DFT results

monoclinic Ba$_2$SnBi$_2$ [#9], Sr substitutional on Ba (SrBa) (7-fold site), 1 in every 12 substituted by r2SCAN => substitution energy E$_{sub}$ 0.30 eV
orthorhombic silicon dichloride [#62], P substitutional on Si (PSi), 1 in every 8 substituted by r²SCAN+rVV10 (remark: doubtful) => net spin magnetisation per cell 0.082 Bohr magnetons, largest local magnetic moment (spin contribution) 0.021 Bohr magnetons
monoclinic Cs$_2$NH$_5$ [#8] by HSE06 => shortest interatomic distance 1.022 Å
trigonal BaLaAl$_2$Ge$_2$ [#164], neutral missing La atom (VLa), 54-atom host supercell, chemical potentials taken from the elemental phases by r2SCAN (remark: doubtful) => energy of formation 3.66 eV
hexagonal Th$_7$Te$_{12}$ [#174] by HISS => electronic DOS in a window of about ±0.4 eV centered on the Fermi energy 0.223 states/eV per atom
orthorhombic W$_2$Cu$_3$Pt$_9$Ni$_2$ [#42] by r2SCAN (remark: doubtful: it includes the strain energy of another functional's geometry) => ΔH$_{mix}$ relative to WPt$_6$Ni (P4/mmm) and WCu$_6$Ni (P4/mmm) -55.19 meV per atom
trigonal TiNbWN$_3$ [#156] by PBEsol => electronic DOS in a window of about ±0.4 eV centered on the Fermi energy 0.297 states/eV per atom
Mg14InGa [P4/mmm], neutral N interstitial, 64-atom cell by PBEsol (remark: doubtful) => electronic DOS in a window of about ±0.4 eV centered on the Fermi energy 0.379 states/eV per atom
tetragonal CaPt$_2$AlGe [#129], (100) surface, 4.1 Å thin film by rMS-RPBEl (remark: doubtful: it includes the strain energy of another functional's geometry) => E$_{surf}$ 1.04 J m-2
monoclinic CeCoC$_2$ [#9], (010) surface, 5.2 Å thin film by r2SCAN => mean nearest-neighbour distance 1.772 Å, z$_{max}$ − z$_{min}$ of the slab's atomic positions 3.877 Å, shortest interatomic distance 1.351 Å
TiCuGeSi [P4/nmm], (100) surface, 7.2 Å film by HSE06 (remark: doubtful) => electronic DOS in a window of about ±0.2 eV centered on the Fermi energy 0.367 states/eV per atom
tetragonal CeNiSb$_2$ [#129], (101) surface, 11.8 Å thin film by HSE06 (remark: doubtful: it includes the strain energy of another functional's geometry) => E$_{surf}$ 0.94 J m-2
La3Zn2 [I4/mmm] by PBEsol => formation energy -0.22 eV per atom
monoclinic ScZr$_5$N$_6$ [#12], (010) surface, 14.5 Å thin film by r²SCAN+D3(BJ) => work function Φ 2.55 eV
rhombohedral La$_3$MnFeSb$_3$O$_{14}$ [#166] by PBEsol+DMFT => long-time d-shell moment in the paramagnet (maximum over sites) 4.835 Bohr magnetons, max. instantaneous d moment 4.851 Bohr magnetons
rhombohedral GaAlN$_2$ [#160], S substitutional on N (SN) (next to 1 Al and 3 Ga), 1 in every 16 substituted by SevenNet-0 (machine-learned potential) => substitution energy E$_{sub}$ 1.95 eV
tetragonal Sr$_3$AsClBr$_2$ [#123], neutral native Cl interstitial ($\mathrm{Cl_{i}}$), 28-atom host supercell, chemical potentials taken from the elemental phases by optPBE-vdW (remark: doubtful: it includes the strain energy of another functional's geometry) => energy of formation -1.71 eV
trigonal LaNi$_3$GaB [#162], neutral Ni antisite on the Ga site (NiGa), periodic cell with 36 atoms by r2SCAN => average nearest-neighbor outward relaxation at the defect site 0.001 Å, largest atomic shift in the host crystal 0.306 Å
trigonal FeCo$_7$Ni$_2$ [#156], Zn substitutional on Co (ZnCo) (site 3 of 7), 14.3% Zn-doped by HSE06 (remark: doubtful: the run may have ended in a false, metastable or unconverged electronic or spin state) => electronic DOS in a window of about ±0.4 eV centered on the Fermi energy 0.326 states/eV per atom, spin polarisation of the electronic states near the Fermi level -37.08 %, net spin magnetisation per cell 15.45 Bohr magnetons, largest local magnetic moment (spin contribution) 3.001 Bohr magnetons
MgB2C2 [Pnnm], neutral C interstitial, 60-atom cell, from the pure elements by PBEsol (remark: doubtful) => energy of formation 4.24 eV
orthorhombic Ba$_5$Ag$_2$Sn [#69], neutral missing Ba atom (VBa) (site 1 of 3), 32-atom host supercell, chemical potentials taken from the elemental phases by HSE06 (remark: doubtful: it includes the strain energy of another functional's geometry) => energy of formation 0.49 eV
tetragonal Cr$_8$Ru [#139], (110) surface, 6.0 Å thin film by r2SCAN (remark: doubtful) => spin polarisation of the electronic states near the Fermi level -33.32 %, largest local magnetic moment (spin contribution) 2.866 Bohr magnetons
tetragonal TaWMo [#107] by EAM (force field) => atomic volume 16.4 Å^3/atom
hexagonal Ta$_2$PtAl$_3$ [#194] by PBEsol => elastic constant C$_{33}$ 373.4 GPa, elastic constant C$_{44}$ 111.5 GPa, Poisson's ratio ν$_H$ in the Hill approximation 0.249, aggregate compressional wave velocity V$_P$ 5.452 km s⁻¹, polycrystalline transverse sound velocity 3.150 km s⁻¹, Θ$_D$ (elastic) 419.8 K
Mg$_2$ZnO$_3$, (001) slab, slab thickness ca. 13 Å, Miller indices {100} in the underlying cubic lattice, Cu substitution at the outermost Zn positions by PBEsol => mean nearest-neighbour distance 2.103 Å, distance between the outermost atomic planes 10.60 Å, shortest interatomic distance between a substituted site and the remainder of the film 2.117 Å
hexagonal Fe$_3$GaSn$_2$ [#191], neutral missing Fe atom (VFe), periodic cell with 36 atoms by PBEsol (remark: doubtful: the moment doesn't fit the electron count, so bands are partly filled on this k-mesh) => calculated highest occupied to lowest unoccupied eigenvalue gap 0.000 eV
hexagonal yttrium fluoroselenide [#187], As substitutional on Se (AsSe), 5.56% As-doped by HSE06 (remark: doubtful: the cells may be in different spin or electronic states, so their differences needn't come from the stated change) => calculated widest gap in the density of states around E$_F$ 1.508 eV
YAgIn5 [P4/mmm], Cd substituting for In (12-fold site), 1 in 20 by vdW-DF-cx (remark: doubtful: it includes the strain energy of another functional's geometry) => substitution energy E$_{sub}$ -0.18 eV
Nb2W6Mo3 [C2/m], (110) surface, 8.8 Å film by HSE06 (remark: doubtful: it includes the strain energy of another functional's geometry) => E$_{surf}$ 3.56 J m-2
monoclinic Sc$_3$BiSe$_4$TeS [#8] by r²SCAN+rVV10 => electron band mass 1.00 m₀
tetragonal Pd$_2$ZnIn [#123], neutral missing Zn atom (VZn), 32-atom host supercell, chemical potentials taken from the elemental phases by PBEsol => energy of formation 1.68 eV
LiFeO3 [Pnna], (100) surface, 9.5 Å film by PBEsol (remark: not the ground state) => net magnetic moment μ 0.50 μB/atom